Cs2CaRuH6 [P-3m1, #164] / r2SCAN / electrons per atom (filled shells, Cs 5p): 6.0 / band centre from the valence band top (filled shells, Cs 5p): -9.11 eV / electrons per atom (filled shells, Ru 4d): 7.7 / band centre from the valence band top (filled shells, Ru 4d): -1.02 eV / electrons per atom (filled shells, H 1s): 1.4 / band centre from the valence band top (filled shells, H 1s): -2.98 eV
PdAlPaO6 [P312, #149] / r2SCAN / electrons per atom (filled shells, Pa 5f): 1.4 / band centre from the valence band top (filled shells, Pa 5f): -2.15 eV / electrons per atom (filled shells, O 2p): 4.8 / band centre from the valence band top (filled shells, O 2p): -2.74 eV
La6SbP3S2 [C2/m, #12] / r²SCAN+rVV10 / electrons per atom (filled shells, La 5d): 2.0 / electrons per atom (filled shells, La 4f): 0.2 / band centre from the Fermi level (filled shells, La 4f): -2.23 eV / electrons per atom (filled shells, Sb 5s): 1.4 / band centre from the Fermi level (filled shells, Sb 5s): -8.90 eV / electrons per atom (filled shells, Sb 5p): 3.6
infinite-layer LaNiO2 / r²SCAN+U / electrons per atom (filled shells, La 5d): 1.3 / band centre from the Fermi level (filled shells, La 5d): -4.62 eV / electrons per atom (filled shells, La 4f): 0.2 / band centre from the Fermi level (filled shells, La 4f): -3.70 eV / electrons per atom (filled shells, Ni 3d): 8.6 / band centre from the Fermi level (filled shells, Ni 3d): -2.63 eV
KCd2Zn2P3 [R-3m, #166] / r2SCAN / electrons per atom (filled shells, P 3p): 4.7 / band centre from the Fermi level (filled shells, P 3p): -2.71 eV
TiCrIrGa [F-43m] / r2SCAN / electrons per atom (filled shells, Ti 3d): 2.9 / band centre from the Fermi level (filled shells, Ti 3d): -2.82 eV / electrons per atom (filled shells, Cr 3d): 5.1 / band centre from the Fermi level (filled shells, Cr 3d): -2.46 eV / electrons per atom (filled shells, Ir 5d): 8.0 / band centre from the Fermi level (filled shells, Ir 5d): -3.93 eV
RbK2Mn2F7 [I4/mmm, #139] / r²SCAN+U / electrons per atom (filled shells, Rb 4p): 6.0 / band centre from the valence band top (filled shells, Rb 4p): -9.66 eV / electrons per atom (filled shells, K 3p): 6.0 / band centre from the valence band top (filled shells, K 3p): -12.47 eV / electrons per atom (filled shells, Mn 3d): 5.2 / band centre from the valence band top (filled shells, Mn 3d): -1.65 eV
Na4CoTeO6 [P2/c, #13] / r²SCAN+U / electrons per atom (filled shells, O 2p): 5.2 / band centre from the valence band top (filled shells, O 2p): -2.51 eV
Y4Bi2TeSe [P2/m, #10] / r²SCAN+rVV10 / electrons per atom (filled shells, Y 4d): 2.1 / electrons per atom (filled shells, Bi 6s): 1.6 / band centre from the Fermi level (filled shells, Bi 6s): -11.48 eV / electrons per atom (filled shells, Bi 6p): 3.9 / band centre from the Fermi level (filled shells, Bi 6p): -2.88 eV / electrons per atom (filled shells, Te 5s): 1.6
Hf4Ru3Rh [I4/mmm, #139] / r2SCAN / electrons per atom (filled shells, Hf 5d): 2.8 / band centre from the Fermi level (filled shells, Hf 5d): -3.34 eV / electrons per atom (filled shells, Ru 4d): 7.4 / band centre from the Fermi level (filled shells, Ru 4d): -3.08 eV / electrons per atom (filled shells, Rh 4d): 8.3 / band centre from the Fermi level (filled shells, Rh 4d): -3.64 eV
Rb3Ag2NiBr9 [P-3m1, #164] / r²SCAN+U+rVV10 / electrons per atom (filled shells, Rb 4p): 6.0 / band centre from the Fermi level (filled shells, Rb 4p): -9.79 eV / electrons per atom (filled shells, Ag 4d): 9.6 / band centre from the Fermi level (filled shells, Ag 4d): -3.73 eV / electrons per atom (filled shells, Ni 3d): 8.3 / band centre from the Fermi level (filled shells, Ni 3d): -3.89 eV
Ce2Ru2Sn [Cmmm, #65] / r2SCAN / electrons per atom (filled shells, Sn 5s): 1.4 / band centre from the Fermi level (filled shells, Sn 5s): -7.46 eV / electrons per atom (filled shells, Sn 5p): 2.5 / band centre from the Fermi level (filled shells, Sn 5p): -2.26 eV
Y2AuAl2 [C2/m, #12] / r2SCAN / electrons per atom (filled shells, Y 4d): 2.0 / band centre from the Fermi level (filled shells, Y 4d): -1.85 eV / electrons per atom (filled shells, Au 5d): 9.5 / band centre from the Fermi level (filled shells, Au 5d): -5.32 eV / electrons per atom (filled shells, Al 3p): 2.5 / band centre from the Fermi level (filled shells, Al 3p): -2.14 eV
LaPt2Al [P6_3/mmc, #194] / r2SCAN / electrons per atom (filled shells, La 5d): 2.0 / band centre from the Fermi level (filled shells, La 5d): -2.92 eV / electrons per atom (filled shells, La 4f): 0.2 / band centre from the Fermi level (filled shells, La 4f): -2.38 eV / electrons per atom (filled shells, Pt 5d): 9.0 / band centre from the Fermi level (filled shells, Pt 5d): -3.59 eV
La4CuAl [P2_1/m, #11] / r2SCAN / electrons per atom (filled shells, Al 3p): 2.0 / band centre from the Fermi level (filled shells, Al 3p): -1.31 eV
Rb3FeS3 [P21/c] / r²SCAN+rVV10 / electrons per atom (filled shells, Rb 4p): 6.0 / band centre from the valence band top (filled shells, Rb 4p): -10.68 eV / electrons per atom (filled shells, Fe 3d): 6.2 / band centre from the valence band top (filled shells, Fe 3d): -3.54 eV / electrons per atom (filled shells, S 3p): 5.1 / band centre from the valence band top (filled shells, S 3p): -1.59 eV